Compound  Symmetry  Case  Functional  Remark  Result
Co8 Mg3 Nb1  P3m1  neutral niobium antisite on the cobalt site (site 4 of 4), 36-atom cell, from the pure elements  MACE-MPA-0 (machine-learned potential)  -  defect formation enthalpy ΔHf 0.9 eV
La2W2O9  P-1  Pb substituting for La (site 2 of 2), 1 in 4  PBEsol  -  ΔE_sub 7.9 eV
ordered ZrSe0.25S1.75  R3m  -  PBEsol  -  E_form -1.6 eV per atom
Mo5 Ta2  R-3m  (10-11) surface plane, 11.4 Å film  PET-OMat-S (machine-learned potential)  -  specific surface energy 3.2 J/m^2
AlSiO3  P-31m  (10-10) surface, 8.2 Å film  r2SCAN+D4  -  specific surface energy 1.7 J/m^2
Co1 P1 Se1  Pca2_1  (100) surface plane, 11.0 Å film  TM  doubtful: it includes the strain energy of another functional's geometry  specific surface energy 1.4 J/m^2
CaAg2Ga  Pnma  (100) surface, 11.6 Å film  r2SCAN  -  average nearest-neighbor distance 2.740 Å; separation of the film's two opposite outermost atomic planes 10.89 Å; min. internuclear distance 2.615 Å
Au1 Cu2 Ni2 Zr1  Imm2  -  PBEsol  -  volume per atom 13 Å³ per atom